Simulation summary

With HSE06 on r²SCAN geometries, we obtain for a Ga atom (neighbours O at 1.91, 1.92, 1.95 and 2.12 Å; H at 1.57 Å; nearest metal Zn at 2.89 Å; 1.57 Å from the defect) at an O vacancy holding one H (charge -1; as H on metal; the missing O was bonded to 2 Ga and 1 Zn; nearest metals Zn at 1.5 Å, Ga at 1.7 Å, Ga at 2.1 Å, In at 3.3 Å and In at 3.8 Å) in low-density amorphous InGaZnO<sub>4</sub> (5.24 g/cm³) (remark: such values missed their lab check; a learned potential made the glass; metals trap two of the electrons, and in HSE06 such forms are almost never as stable as charge +1) a quadrupole coupling C_Q of ⁷¹Ga of -17.5 MHz and a field-gradient asymmetry η of 0.61.